Calculated properties

When a pair made of a native oxygen interstitial and a native oxygen interstitial in A-La2O3 (charge -1, spin 1/2, about C1 symmetry, nucleus: La with 7 O at 2.32 to 2.78 Å, 4.81 Å from the atom with the most spin) is calculated with HSE06 (remark: this charge is never the stable one; the isotropic part lacks core polarization), the isotropic hyperfine constant a_iso of ¹³⁹La is 43.7 MHz and the ¹³⁹La dipolar hyperfine term A_dip (A∥ = A_iso + 2A_dip) is 7.27 MHz.